Task: estimate the PBE result for rutile VO2 [P42/mnm].
Answer: N(E) within ~0.2 eV of E$_F$ 0.790 states/eV per atom

Task: estimate the SevenNet-l3i5+D3(BJ) (machine-learned potential) result for BaClF$_2$ISr [Pm, No. 6].
Answer: volume per atom 25 Å3/atom

Task: estimate the PBE+D3(BJ) result for an atomically thin sheet of Sb$_4$Se$_3$Te$_3$ [Cm, No. 8] (1 layer).
Answer: E$_{form}$ -0.1 eV atom⁻¹

Task: estimate the PBE+D3(BJ) result for an atomically thin sheet of NiSe [P4/nmm, No. 129] (1 layer) (remark: doubtful).
Answer: cleaving energy 0.8 J m-2

Q: What does r²SCAN+D3(BJ) give for a substitutional niobium impurity at the tantalum site (NbTa) in S$_4$TaW [P$\bar{6}$m2, No. 187] (1 in 4)?
A: The unit cell dimension a is 3.247 angstrom, the c-axis length is 12.28 angstrom, the average distance from the dopant site to its 6 nearest neighbors is 2.453 angstrom and the volume change per atom is -0.042 %.

Q: What does PBE give for the (100) surface of LaCu2Si2 [I4/mmm] (6.2 Å film) (remark: doubtful)?
A: The N(E) within ~0.2 eV of E$_F$ is 0.609 states/eV per atom.

Q: What does PET-OMAD-S+D3(BJ) (machine-learned potential) give for Al$_4$AsP$_3$ [P$\bar{4}$3m, No. 215]?
A: The bulk modulus B$_0$ is 83 GPa.

Q: What does LAK give for O substituting for N (next to 4 Hf and 2 Ti) in Hf3TiN4 [Pm-3m] (1 in 16) (remark: doubtful: it includes the strain energy of another functional's geometry)?
A: The energy of substitution is -1.4 eV.